Calculated properties

At the GGA-PBEsol level, the band of the Si-N stretch of NH bonded to Hf and Si (one mode per cell) at the reacting site after the step N-H* + Hf(NMe2)4 → N-Hf(NMe2)3* + HNMe2 on β-Si3N4(0001) with 6.0 NH2 and 6.0 NH per nm² (1.5 nm² cell) (remark: not checked against measurements; the product may have lower forms; rough, from few k-points) shows an infrared intensity (per cell, summed over both in-plane directions) of 31 km/mol.